We ran vdW-DF-cx on Mn2FeNi3 in Pmmm (-3% uniaxial strain along [100]) and found that its magnetic moment per atom is 0.91 Bohr magnetons per atom.
When AlNbO₄ in P-4m2 is calculated with LAK, the lowest optical-branch frequency at the BZ center (negative for an imaginary mode) is 66.88 cm-1.